[r2SCAN+SOC] cubic IrMoV2 [Fm-3m], Sn(V), 1 in 16: substitution energy = 1.0 eV
[TM] tetragonal W2V5Ti [I4/mmm], Zr(Ti), 1 in 4 (remark: doubtful: it includes the strain energy of another functional's geometry): substitution energy = 0.7 eV
[r²SCAN] Zr2WTi2C5 [R-3m], Si substituting for C (next to 6 Ti), 1 in 20: substitution energy = 2.9 eV
[DFT-LDA] tetragonal AlIn2PSb2 [I-4m2], Si(Al), 1 in 5 (remark: doubtful): substitution energy = 1.2 eV
[r²SCAN] BaCa4Mg [P4/mmm], Ag substituting for Mg, 1 in 4: substitution energy = -0.2 eV
[r²SCAN] hexagonal FeCo [P-6m2], Ni(Fe), 1 in 18: substitution energy = -0.6 eV
[MACE-MPA-0 (machine-learned potential)] Ba2Pt3CuGe4 [C222], Al substituting for Pt (4-fold site), 1 in 9: substitution energy = 0.5 eV
[DFT-LDA] wolframite-type nickel(II) molybdate, Bi(Mo), 1 in 8 (remark: not the ground state; doubtful: it includes the strain energy of another functional's geometry): substitution energy = 5.8 eV
[r²SCAN] K2PdNiH6 [P-3m1], Fe substituting for Ni, 1 in 6: substitution energy = 1.0 eV
[HSE] fergusonite yttrium orthoniobate, Pd(Nb), 1 in 8: substitution energy = 11.7 eV
[GGA-PBEsol] rhombohedral MnBi2ZnO6 [R3], Al(Zn), 1 in 4: substitution energy = -3.2 eV
[PET-OMat-S (machine-learned potential)] Ti2PtNiGe2 [P-4m2], Si substituting for Ge, 1 in 8: substitution energy = -0.2 eV
[HSE] tetragonal In2ZnZr3 [P4/mmm], Pb(In), 1 in 18: substitution energy = 0.4 eV
[GGA-PBEsol] chalcopyrite silver indium ditelluride, Cd(In), 1 in 8 (remark: doubtful): substitution energy = 0.3 eV
[DFT-LDA] trigonal SnTaSSe3 [P3m1], Bi(S), 1 in 4 (remark: doubtful: it includes the strain energy of another functional's geometry): substitution energy = 2.5 eV
[r²SCAN] cubic Sn7Ru3 [Im-3m], Sb(Sn) (4-fold site), 1 in 28: substitution energy = -0.2 eV
[r²SCAN] B2 HgCa, Ga(Hg), 1 in 16: substitution energy = 0.3 eV
[r2SCAN+SOC] trigonal Sn2PdZr6 [P31m], Sb(Sn), 1 in 6 (remark: doubtful: it includes the strain energy of another functional's geometry): substitution energy = -0.7 eV
[SevenNet-0 (machine-learned potential)] tetragonal InAu6Cr [P4/mmm], Fe(Cr), 1 in 4 (remark: not the ground state): substitution energy = 0.4 eV
[GGA-PBEsol] Ag2ZnGeTe4 [I-42m], Bi substituting for Te, 1 in 16: substitution energy = 0.9 eV
[r²SCAN] monoclinic BiBO3 (bismuth orthoborate) [P21/c], As(Bi), 1 in 8 (remark: doubtful: the cell isn't fully relaxed): substitution energy = 0.9 eV
[rVV10] trigonal SnTiSe4 [P-3m1], Sb(Sn), 1 in 6: substitution energy = 0.6 eV
[r2SCAN+SOC] monoclinic Zn3HgCd2Se6 [Cm], Cl(Se) (next to 1 Cd, 2 Hg and 1 Zn), 1 in 18 (remark: doubtful: it includes the strain energy of another functional's geometry): substitution energy = 0.5 eV
[HSE] trigonal Ti2TaC3 [P-3m1], N(C) (next to 3 Ta and 3 Ti), 1 in 12: substitution energy = -1.2 eV
[GGA-PBEsol] trigonal Al2NiTi [P3m1], Au(Ni), 1 in 9: substitution energy = 0.2 eV
[GGA-PBEsol] trigonal Al6P2As3Sb [P3m1], Te(As) (site 3 of 3), 1 in 12: substitution energy = 1.1 eV
[GGA-PBEsol] monoclinic NbZr5C5 [C2/m], Mo(Zr) (site 1 of 3), 1 in 15 (remark: doubtful: it relaxed to a cell whose proportions differ from the given one's by over 8%): substitution energy = 1.4 eV
[HSE] Ti4InC2P [P-6m2], Sc substituting for Ti (site 2 of 2), 1 in 16: substitution energy = 0.4 eV
[PET-MAD-S 1.6 (machine-learned potential)] HfPdAgAl [F-43m], Sn substituting for Al, 1 in 8: substitution energy = 0.4 eV
[SCAN+rVV10] Hf3FeN [Cmcm], Al substituting for Fe, 1 in 6 (remark: doubtful: it includes the strain energy of another functional's geometry): substitution energy = 0.1 eV
[SevenNet-l3i5 (machine-learned potential)] Y4Au3Zn [P4/mmm], Ni substituting for Zn, 1 in 4: substitution energy = 0.3 eV
[r²SCAN] CaF2-type cobalt disilicide, Ti(Si), 1 in 16: substitution energy = -0.1 eV